Calculated properties

## InAlP2 [P-4m2], substitutional Au impurity at the In site, each chemical potential set to the energy per atom of the pure element
HSE06 results
remark: not checked against measurements
E_form (E_F at midgap): 1.96 eV
q minimizing the formation energy E_f(q) at E_F = E_g/2 above the VBM: -1 e
formation energy E_f of the defect with charge +1 for a Fermi level at the top of the valence band: 2.24 eV
formation energy E_f of the defect with charge 0 for a Fermi level at the top of the valence band: 2.47 eV
formation energy E_f of the defect with charge -1 for a Fermi level at the top of the valence band: 3.09 eV
formation energy E_f of the defect with charge -2 for a Fermi level at the top of the valence band: 4.32 eV

## InAl3P4 [P-43m], substitutional Pd impurity at the Al site, ordered compound, μ_i set to the pure elements
r²SCAN with HSE06 band edges results
remark: not checked against measurements
E_form (E_F at midgap): 2.68 eV
q minimizing the formation energy E_f(q) at E_F = E_g/2 above the VBM: -1 e

## Al7BN8 [Cm], Mn on Al's site, an ordered alloy, on the 4b site with 4 N neighbours at a mean 1.90 Å, with the pure elements as reservoirs
r²SCAN with HSE06 band edges results
remark: not checked against measurements
E_form (E_F at midgap): 2.94 eV
q minimizing the formation energy E_f(q) at E_F = E_g/2 above the VBM: 0.00 e

## MgAl2O4 spinel, substitutional Nb impurity at the Al site, each chemical potential set to the energy per atom of the pure element
rev-vdW-DF2 with HSE06 band edges results
remark: not checked against measurements
E_form (E_F at midgap): 3.36 eV
q minimizing the formation energy E_f(q) at E_F = E_g/2 above the VBM: 2 e

## stibnite (Sb2S3), substitutional Hf impurity at the Sb site, 4c Wyckoff site, 5 S neighbors at an average of 2.70 Å, chemical potentials referenced to the elemental phases (Δμ_i = 0)
HSE06 results
remark: a hybrid suits this metal reservoir poorly; not checked against measurements
E_form (E_F at midgap): -3.87 eV
q minimizing the formation energy E_f(q) at E_F = E_g/2 above the VBM: 1 e
formation energy E_f of the defect with charge +1 for a Fermi level at the top of the valence band: -4.79 eV
formation energy E_f of the defect with charge -1 for a Fermi level at the top of the valence band: -1.88 eV

## MgZn3Se4 [P-43m], P on Se's site, an ordered alloy, with the pure elements as reservoirs
r²SCAN with HSE06 band edges results
remark: not checked against measurements
E_form (E_F at midgap): 1.90 eV
q minimizing the formation energy E_f(q) at E_F = E_g/2 above the VBM: -1 e

## GaAlSb2 [P-4m2], substitutional Ni impurity at the Al site, ordered compound, μ_i set to the pure elements
HSE06 results
remark: a hybrid suits this metal reservoir poorly; not checked against measurements
E_form (E_F at midgap): 1.12 eV
q minimizing the formation energy E_f(q) at E_F = E_g/2 above the VBM: -1 e
formation energy E_f of the defect with charge 0 for a Fermi level at the top of the valence band: 1.48 eV
formation energy E_f of the defect with charge -1 for a Fermi level at the top of the valence band: 1.67 eV
formation energy E_f of the defect with charge -2 for a Fermi level at the top of the valence band: 2.52 eV

## tetragonal BaTiO3, Ag interstitial defect, each chemical potential set to the energy per atom of the pure element
r²SCAN with HSE06 band edges results
remark: the perfect host is probably unstable at 0 K; a lower state may be missing; not checked against measurements
E_form (E_F at midgap): 4.71 eV
q minimizing the formation energy E_f(q) at E_F = E_g/2 above the VBM: 2 e